| compound | space group | case | method | remark | result |
|---|---|---|---|---|---|
| orthorhombic LaY2RhPd2Sn3 | Amm2 | (010) facet, 12.9 Å thick | HSE03 | - | mean density of states in a window of roughly ±0.2 eV centred on EF 0.372 states/eV per atom |
| Pd4Au2Cu5 | C2/m | (100) surface, 12.8 Å film | r2SCAN+SOC | doubtful | mean density of states in a window of roughly ±0.2 eV centred on EF 0.359 states/eV per atom |
| tetragonal MgLaCu2Al | I-4m2 | (100) facet, 6.2 Å thick | DFT-LDA | doubtful | mean density of states in a window of roughly ±0.2 eV centred on EF 0.905 states/eV per atom |
| orthorhombic HfWO4 | Cmmm | - | DFT (PBEsol) | - | mean density of states in a window of roughly ±0.2 eV centred on EF 0.718 states/eV per atom; isotropic shear modulus μ (Hill approximation) 79.33 GPa; Young's modulus (Voigt–Reuss–Hill average) 215.3 GPa; VRH Poisson's ratio 0.357; longitudinal wave velocity of the polycrystalline aggregate 5.989 km/s; vt (polycrystal) 2.823 km/s |
| rhombohedral CaIrGaAl | R3m | (11-20) facet, 4.3 Å thick | vdW-DF-cx | - | mean density of states in a window of roughly ±0.2 eV centred on EF 0.541 states/eV per atom |
| MgAg2Cu | - | (100)-cut slab, thickness ≈ 10 Å, indexed as {110} in the underlying tetragonal cell, Au substituted for the outermost Ag | vdW-DF | - | mean density of states in a window of roughly ±0.2 eV centred on EF 0.329 states/eV per atom |
| rhombohedral Au2SnSb | R-3m | (11-20) facet, 6.1 Å thick | r2SCAN meta-GGA | - | mean density of states in a window of roughly ±0.2 eV centred on EF 0.499 states/eV per atom |
| monoclinic ordered Hf0.5Ti0.5Se1.25Te0.75 | Pm | ultrathin sheet, N = 3 layers | optPBE-vdW | - | mean density of states in a window of roughly ±0.2 eV centred on EF 0.315 states/eV per atom |
| rhombohedral Zr2InN | R-3m | (11-20) facet, 4.9 Å thick | DFT (PBEsol) | - | mean density of states in a window of roughly ±0.2 eV centred on EF 0.494 states/eV per atom |
| hexagonal Hf3Cu4Si2 | P-62m | - | r2SCAN meta-GGA | - | mean density of states in a window of roughly ±0.2 eV centred on EF 0.307 states/eV per atom |
| TiPdZnAl | F-43m | (110) surface, 10.9 Å film | HSE06 hybrid DFT | - | mean density of states in a window of roughly ±0.2 eV centred on EF 0.243 states/eV per atom |
| orthorhombic Fe5Zn | Cmmm | (010) facet, 11.8 Å thick | MS-PBEl | - | mean density of states in a window of roughly ±0.2 eV centred on EF 0.786 states/eV per atom; spin polarisation near the Fermi level -33.92 %; largest single-site spin moment (m_max) 2.854 Bohr magnetons |
| orthorhombic Ti2TaSi6 | C222 | (001) facet, 6.5 Å thick | r2SCAN meta-GGA | - | mean density of states in a window of roughly ±0.2 eV centred on EF 0.885 states/eV per atom |
| tetragonal triuranium silicide | - | (101) facet, 7.3 Å thick | PBEsol+SOC | - | mean density of states in a window of roughly ±0.2 eV centred on EF 3.036 states/eV per atom |
| tetragonal FePt4Pd4 | I4/mmm | (100) facet, 8.2 Å thick | HSE06 hybrid DFT | - | mean density of states in a window of roughly ±0.2 eV centred on EF 0.390 states/eV per atom; spin polarisation near the Fermi level -42.88 %; largest single-site spin moment (m_max) 3.830 Bohr magnetons |
| tetragonal NbW3Mo2 | P4/mmm | (101) facet, 12.0 Å thick | WC | - | mean density of states in a window of roughly ±0.2 eV centred on EF 0.666 states/eV per atom |
| tetragonal BaYBi | I4/mmm | (100) facet, 9.8 Å thick | r2SCAN meta-GGA | - | mean density of states in a window of roughly ±0.2 eV centred on EF 1.117 states/eV per atom |
| LaIrAs2 | R-3m | (11-20) surface, 10.2 Å film | r2SCAN meta-GGA | - | mean density of states in a window of roughly ±0.2 eV centred on EF 0.425 states/eV per atom |
| cubic MnCo2Al | Fm-3m | (110) facet, 9.9 Å thick | r2SCAN meta-GGA | - | mean density of states in a window of roughly ±0.2 eV centred on EF 0.539 states/eV per atom; spin polarisation near the Fermi level -8.06 %; largest single-site spin moment (m_max) 3.497 Bohr magnetons |
| NiAl5 | - | (110)-cut slab, ~8 Å thick | PBEsol+SOC | - | mean density of states in a window of roughly ±0.2 eV centred on EF 0.452 states/eV per atom |
| trigonal HfZrBiSb | P-3m1 | (11-20) facet, 6.2 Å thick | HSE12s | - | mean density of states in a window of roughly ±0.2 eV centred on EF 0.435 states/eV per atom |
| cubic YAgCuIn | F-43m | (110) facet, 4.8 Å thick | HSE06 hybrid DFT | - | mean density of states in a window of roughly ±0.2 eV centred on EF 0.391 states/eV per atom |
| monoclinic GeSeTe | C2/m | ultrathin sheet, 1-layer slab | PBEsol+D3(BJ) | - | mean density of states in a window of roughly ±0.2 eV centred on EF 0.386 states/eV per atom |
| rhombohedral Ti2GaC | R3m | (11-20) facet, 6.1 Å thick | optB88-vdW | - | mean density of states in a window of roughly ±0.2 eV centred on EF 0.895 states/eV per atom |
| orthorhombic Zr2CoSi | Pmc2_1 | (010) facet, 10.6 Å thick | DFT (PBEsol) | - | mean density of states in a window of roughly ±0.2 eV centred on EF 1.086 states/eV per atom |
| hexagonal NbCrSi | P-62m | - | DFT (PBEsol) | - | mean density of states in a window of roughly ±0.2 eV centred on EF 0.541 states/eV per atom |
| Zr4FeGa | P4/mcc | (110) surface, 9.1 Å film | HISS | - | mean density of states in a window of roughly ±0.2 eV centred on EF 0.606 states/eV per atom |
| tetragonal ScSbSe | P4/nmm | (110) facet, 5.4 Å thick | r2SCAN+rVV10 | doubtful | mean density of states in a window of roughly ±0.2 eV centred on EF 0.561 states/eV per atom |
| tetragonal LaIrRhAs2 | P4/nmm | (100) facet, 6.5 Å thick | HISS | - | mean density of states in a window of roughly ±0.2 eV centred on EF 0.387 states/eV per atom |
| tetragonal PtCu2Al | I-4m2 | (100) facet, 3.7 Å thick | r2SCAN+SOC | doubtful | mean density of states in a window of roughly ±0.2 eV centred on EF 0.425 states/eV per atom |
| Ag5Sn | - | (010)-cut slab, film thickness ~9 Å, {110}-oriented with respect to the parent cubic axes, Au in place of the outermost Ag | DFT (PBEsol) | - | mean density of states in a window of roughly ±0.2 eV centred on EF 0.271 states/eV per atom |
| tetragonal Fe3Co2 | I4/mmm | - | DFT-LDA | - | mean density of states in a window of roughly ±0.2 eV centred on EF 0.870 states/eV per atom; spin polarisation near the Fermi level -56.79 %; largest single-site spin moment (m_max) 2.631 Bohr magnetons |